DFT results

* ordered GeSe$_{0.25}$S$_{0.75}$ in P$\bar{1}$, Sb substituting for Se ($\mathrm{Sb_{Se}}$), atomically ordered alloy: HSE (remark: not checked against measurements) zero-phonon line for electron capture in charge state 0 1.17 eV, Franck-Condon shift d$_{FC}$ for capture of an electron by a center of charge 0 0.27 eV, mean phonon energy ħω for electron capture at q = 0 18 meV, S (Huang–Rhys, lower bound) for e⁻ capture at q = 0 15.0, classical activation energy for non-radiative electron capture by a centre of charge 0 0.74 eV, luminescence band maximum for radiative capture of an electron by the defect with charge 0 0.90 eV
* ordered Ga$_{0.75}$Al$_{0.25}$P in P$\bar{4}$3m, Sn substituting for P ($\mathrm{Sn_{P}}$), atomically ordered alloy: r2SCAN with HSE06 band edges (remark: this method missed its lab check on levels) zero-phonon line for electron capture in charge state 0 1.50 eV, Franck-Condon shift d$_{FC}$ for capture of an electron by a center of charge 0 0.25 eV, mean phonon energy ħω for electron capture at q = 0 37 meV, S (Huang–Rhys, lower bound) for e⁻ capture at q = 0 6.7, classical activation energy for non-radiative electron capture by a centre of charge 0 1.59 eV, full width at half maximum of the emission band at 300 K for electron capture at charge 0 0.29 eV
* ordered In$_{0.25}$Al$_{0.75}$As in P$\bar{4}$3m, Ru substituting for Al ($\mathrm{Ru_{Al}}$), atomically ordered alloy: DD-RSH-CAM zero-phonon energy for hole capture at a centre of charge -1 1.35 eV, reorganization energy for hole capture by the q = -1 defect 0.22 eV, mean phonon energy E$_{ph}$ for capture of a hole by the -1 charge state 26 meV, HR factor S, lower limit (h⁺ capture, charge state -1) 8.6, crossing-point barrier for nonradiative multiphonon hole capture by the center in charge state -1 1.44 eV, vertical emission energy for radiative hole capture by the -1 state 1.13 eV
* rhombohedral LaAlO3 in R-3c, Rh on La's site: DD-RSH-CAM zero-phonon line for electron capture in charge state 0 3.26 eV, Franck-Condon shift d$_{FC}$ for capture of an electron by a center of charge 0 1.51 eV, mean phonon energy ħω for electron capture at q = 0 84 meV, S (Huang–Rhys, lower bound) for e⁻ capture at q = 0 18.0, classical activation energy for non-radiative electron capture by a centre of charge 0 0.51 eV, luminescence band maximum for radiative capture of an electron by the defect with charge 0 1.76 eV
* rutile MgF2 in P42/mnm, Br on F's site: HSE zero-phonon line for electron capture in charge state +1 7.15 eV, Franck-Condon shift d$_{FC}$ for capture of an electron by a center of charge +1 1.46 eV, mean phonon energy ħω for electron capture at q = +1 57 meV, S (Huang–Rhys, lower bound) for e⁻ capture at q = +1 25.6, classical activation energy for non-radiative electron capture by a centre of charge +1 5.54 eV, luminescence band maximum for radiative capture of an electron by the defect with charge +1 5.69 eV
* rhombohedral Bi2Se3 in R-3m, interstitial Pd: r2SCAN+rVV10 with HSE06 band edges (remark: a lower state may be missing; a charge may not be stable; this method missed its lab check on levels) zero-phonon energy for hole capture at a centre of charge 0 0.45 eV
* rhombohedral LiNbO$_{3}$ in R3c, Fe substituting for Li ($\mathrm{Fe_{Li}}$): r2SCAN with HSE06 band edges (remark: this method missed its lab check on levels) zero-phonon energy for hole capture at a centre of charge +1 3.32 eV, reorganization energy for hole capture by the q = +1 defect 0.80 eV, mean phonon energy E$_{ph}$ for capture of a hole by the +1 charge state 73 meV, HR factor S, lower limit (h⁺ capture, charge state +1) 10.9, crossing-point barrier for nonradiative multiphonon hole capture by the center in charge state +1 2.00 eV, emission linewidth at 300 K for hole capture by the +1 charge state 0.60 eV
* cubic BAs in F-43m, interstitial Mn: HSE (remark: a lower state may be missing; this method missed its lab check on levels) zero-phonon energy for hole capture at a centre of charge 0 1.03 eV, reorganization energy for hole capture by the q = 0 defect 0.08 eV, vertical emission energy for radiative hole capture by the 0 state 0.95 eV, emission linewidth at 300 K for hole capture by the 0 charge state 0.15 eV
* MgZn7Se8 in F-43m, Zr on Zn's site, an ordered alloy, on the 4b site with 4 Se neighbours at a mean 2.47 Å: HSE zero-phonon energy for hole capture at a centre of charge +1 1.32 eV, reorganization energy for hole capture by the q = +1 defect 0.33 eV, mean phonon energy E$_{ph}$ for capture of a hole by the +1 charge state 25 meV, HR factor S, lower limit (h⁺ capture, charge state +1) 13.2, crossing-point barrier for nonradiative multiphonon hole capture by the center in charge state +1 0.75 eV, vertical emission energy for radiative hole capture by the +1 state 0.99 eV
* yttrium aluminum garnet (Al$_{5}$O$_{12}$Y$_{3}$), Pb substituting for Y ($\mathrm{Pb_{Y}}$): HSE (remark: a charge may not be stable; this method missed its lab check on levels) zero-phonon line for electron capture in charge state 0 3.61 eV, Franck-Condon shift d$_{FC}$ for capture of an electron by a center of charge 0 1.11 eV, mean phonon energy ħω for electron capture at q = 0 70 meV, S (Huang–Rhys, lower bound) for e⁻ capture at q = 0 15.8, classical activation energy for non-radiative electron capture by a centre of charge 0 1.41 eV, luminescence band maximum for radiative capture of an electron by the defect with charge 0 2.50 eV
* CN$_{4}$Si$_{2}$ in Aea2, interstitial Ti atom ($\mathrm{Ti_{i}}$): DD-RSH-CAM (remark: a lower state may be missing; this method missed its lab check on levels) zero-phonon line for electron capture in charge state +2 3.83 eV, Franck-Condon shift d$_{FC}$ for capture of an electron by a center of charge +2 1.92 eV, mean phonon energy ħω for electron capture at q = +2 55 meV, S (Huang–Rhys, lower bound) for e⁻ capture at q = +2 34.8, classical activation energy for non-radiative electron capture by a centre of charge +2 0.47 eV, luminescence band maximum for radiative capture of an electron by the defect with charge +2 1.91 eV
* InAl3P4 in P-43m, Fe on In's site, an ordered alloy: HSE (remark: this method missed its lab check on levels) zero-phonon line for electron capture in charge state 0 1.39 eV, Franck-Condon shift d$_{FC}$ for capture of an electron by a center of charge 0 0.15 eV, mean phonon energy ħω for electron capture at q = 0 46 meV, S (Huang–Rhys, lower bound) for e⁻ capture at q = 0 3.3, classical activation energy for non-radiative electron capture by a centre of charge 0 2.52 eV, luminescence band maximum for radiative capture of an electron by the defect with charge 0 1.23 eV
* ordered InAs$_{0.25}$P$_{0.75}$ in P$\bar{4}$3m, interstitial Fe atom ($\mathrm{Fe_{i}}$), atomically ordered alloy: r2SCAN+rVV10 with HSE06 band edges (remark: a lower state may be missing) zero-phonon line for electron capture in charge state +2 0.64 eV
* zinc-blende CdTe in F-43m, interstitial B: r2SCAN+rVV10 with HSE06 band edges (remark: a lower state may be missing) zero-phonon line for electron capture in charge state +3 0.94 eV, Franck-Condon shift d$_{FC}$ for capture of an electron by a center of charge +3 0.45 eV, full width at half maximum of the emission band at 300 K for electron capture at charge +3 0.36 eV
* cubic Dy$_{2}$O$_{3}$, Li substituting for Dy ($\mathrm{Li_{Dy}}$), Wyckoff 8a site, 6-fold coordinated by O, mean neighbour distance 2.28 Å: r2SCAN with HSE06 band edges + a polaron self-interaction correction zero-phonon line for electron capture in charge state -1 3.89 eV, Franck-Condon shift d$_{FC}$ for capture of an electron by a center of charge -1 1.10 eV, mean phonon energy ħω for electron capture at q = -1 47 meV, S (Huang–Rhys, lower bound) for e⁻ capture at q = -1 23.6, classical activation energy for non-radiative electron capture by a centre of charge -1 1.78 eV, full width at half maximum of the emission band at 300 K for electron capture at charge -1 0.63 eV
* 2H-MoSe$_{2}$, Bi substituting for Se ($\mathrm{Bi_{Se}}$): DD-RSH-CAM (remark: this method missed its lab check on levels) zero-phonon line for electron capture in charge state 0 1.14 eV, Franck-Condon shift d$_{FC}$ for capture of an electron by a center of charge 0 0.08 eV, luminescence band maximum for radiative capture of an electron by the defect with charge 0 1.06 eV, full width at half maximum of the emission band at 300 K for electron capture at charge 0 0.15 eV
* bromellite (BeO), W substituting for Be ($\mathrm{W_{Be}}$): r2SCAN with HSE06 band edges (remark: an unsure finite-size correction) zero-phonon line for electron capture in charge state +2 4.96 eV, Franck-Condon shift d$_{FC}$ for capture of an electron by a center of charge +2 1.08 eV, mean phonon energy ħω for electron capture at q = +2 108 meV, S (Huang–Rhys, lower bound) for e⁻ capture at q = +2 10.0, classical activation energy for non-radiative electron capture by a centre of charge +2 3.49 eV, full width at half maximum of the emission band at 300 K for electron capture at charge +2 0.82 eV
* ordered Mg$_{0.75}$Cd$_{0.25}$Te in P$\bar{4}$3m, Hf substituting for Mg ($\mathrm{Hf_{Mg}}$), atomically ordered alloy: r2SCAN+rVV10 with HSE06 band edges zero-phonon energy for hole capture at a centre of charge +1 1.50 eV, reorganization energy for hole capture by the q = +1 defect 0.27 eV, mean phonon energy E$_{ph}$ for capture of a hole by the +1 charge state 22 meV, HR factor S, lower limit (h⁺ capture, charge state +1) 12.1, crossing-point barrier for nonradiative multiphonon hole capture by the center in charge state +1 1.43 eV, emission linewidth at 300 K for hole capture by the +1 charge state 0.28 eV
* ordered Mg$_{0.5}$Zn$_{0.5}$Se in P$\bar{4}$m2, Fe substituting for Zn ($\mathrm{Fe_{Zn}}$), atomically ordered alloy: HSE (remark: this method missed its lab check on levels) zero-phonon line for electron capture in charge state +1 2.35 eV, Franck-Condon shift d$_{FC}$ for capture of an electron by a center of charge +1 0.32 eV, mean phonon energy ħω for electron capture at q = +1 30 meV, S (Huang–Rhys, lower bound) for e⁻ capture at q = +1 10.6, classical activation energy for non-radiative electron capture by a centre of charge +1 3.19 eV, luminescence band maximum for radiative capture of an electron by the defect with charge +1 2.03 eV
* Zn2SnO4 in P4122, Ti on Zn's site, on the 4a site with 6 O neighbours at a mean 2.13 Å: DD-RSH-CAM (remark: this method missed its lab check on levels) zero-phonon energy for hole capture at a centre of charge +1 3.57 eV, reorganization energy for hole capture by the q = +1 defect 1.17 eV, mean phonon energy E$_{ph}$ for capture of a hole by the +1 charge state 72 meV, HR factor S, lower limit (h⁺ capture, charge state +1) 16.3, crossing-point barrier for nonradiative multiphonon hole capture by the center in charge state +1 1.23 eV, vertical emission energy for radiative hole capture by the +1 state 2.40 eV
* Ge, Ta at a substitutional site ($\mathrm{Ta_{Ge}}$): DD-RSH-CAM (remark: an unsure finite-size correction; this method missed its lab check on levels) zero-phonon line for electron capture in charge state 0 0.44 eV
* GaP, Nb substituting for Ga ($\mathrm{Nb_{Ga}}$): HSE zero-phonon line for electron capture in charge state +1 1.74 eV, Franck-Condon shift d$_{FC}$ for capture of an electron by a center of charge +1 0.15 eV, mean phonon energy ħω for electron capture at q = +1 33 meV, S (Huang–Rhys, lower bound) for e⁻ capture at q = +1 4.4, classical activation energy for non-radiative electron capture by a centre of charge +1 4.28 eV, luminescence band maximum for radiative capture of an electron by the defect with charge +1 1.59 eV
* ordered In$_{0.5}$Al$_{0.5}$P in P$\bar{4}$m2, vanadium substituting for Al: r2SCAN with HSE06 band edges (remark: this method missed its lab check on levels) zero-phonon energy for hole capture at a centre of charge -1 1.71 eV, reorganization energy for hole capture by the q = -1 defect 0.20 eV, mean phonon energy E$_{ph}$ for capture of a hole by the -1 charge state 31 meV, HR factor S, lower limit (h⁺ capture, charge state -1) 6.3, crossing-point barrier for nonradiative multiphonon hole capture by the center in charge state -1 2.91 eV, emission linewidth at 300 K for hole capture by the -1 charge state 0.25 eV
* rhombohedral BaO$_{3}$Ti, Ta substituting for Ti ($\mathrm{Ta_{Ti}}$): r2SCAN with HSE06 band edges + a polaron self-interaction correction (remark: this method missed its lab check on levels) zero-phonon energy for hole capture at a centre of charge 0 3.53 eV, reorganization energy for hole capture by the q = 0 defect 0.59 eV, mean phonon energy E$_{ph}$ for capture of a hole by the 0 charge state 76 meV, HR factor S, lower limit (h⁺ capture, charge state 0) 7.8, crossing-point barrier for nonradiative multiphonon hole capture by the center in charge state 0 3.64 eV, emission linewidth at 300 K for hole capture by the 0 charge state 0.53 eV
* argutite (GeO$_{2}$), Rh substituting for Ge ($\mathrm{Rh_{Ge}}$): DD-RSH-CAM zero-phonon line for electron capture in charge state 0 2.62 eV, Franck-Condon shift d$_{FC}$ for capture of an electron by a center of charge 0 0.81 eV, mean phonon energy ħω for electron capture at q = 0 94 meV, S (Huang–Rhys, lower bound) for e⁻ capture at q = 0 8.6, classical activation energy for non-radiative electron capture by a centre of charge 0 1.01 eV, luminescence band maximum for radiative capture of an electron by the defect with charge 0 1.81 eV
* zircon-type O$_{4}$SiZr, Cu substituting for Zr ($\mathrm{Cu_{Zr}}$): HSE (remark: this method missed its lab check on levels) zero-phonon energy for hole capture at a centre of charge -3 4.95 eV, reorganization energy for hole capture by the q = -3 defect 1.01 eV, mean phonon energy E$_{ph}$ for capture of a hole by the -3 charge state 78 meV, HR factor S, lower limit (h⁺ capture, charge state -3) 12.9, crossing-point barrier for nonradiative multiphonon hole capture by the center in charge state -3 3.86 eV, vertical emission energy for radiative hole capture by the -3 state 3.94 eV